At the r²SCAN level, W at the Σ11 (113)[1-10] symmetric tilt grain boundary in fcc Cu (substituting on the most open Cu site, one solute atom per 0.85 nm²) (remark: this method missed its lab check) shows a dopant or impurity segregation energy, bulk Cu substitutional site as zero (negative if trapped) of -0.19 eV.